First-principles data

Compound  Symmetry  System  Method  Remark  Result
CuPt-type In0.5Ga0.5P  -  -  r2SCAN  signs depend on the cell's orientation  ionic contribution to the Pockels coefficient r33 0.68 pm/V; ionic contribution to the Pockels coefficient r22 -0.62 pm/V; ionic contribution to the Pockels coefficient r51 -0.38 pm/V; ionic contribution to the Pockels coefficient r13 -0.47 pm/V
ordered Mg0.75Cd0.25Te  P-43m, cubic  holes  PBEsol on HSE06 bands + spin-orbit coupling  -  high-energy cut-off of the phonon spectrum 35 meV
CaLaGa3S7  P21  -  r2SCAN  -  average Ca vibrational frequency ωav 135 cm-1; average La vibrational frequency ωav 97 cm-1; average Ga vibrational frequency ωav 189 cm-1; average S vibrational frequency ωav 241 cm-1
BaO6RuTe  P312, trigonal  -  r2SCAN  -  mean force-constant self-term for Ba 79 N/m; mean force-constant self-term for Ru 529 N/m; mean force-constant self-term for Te 638 N/m; mean force-constant self-term for O 211 N/m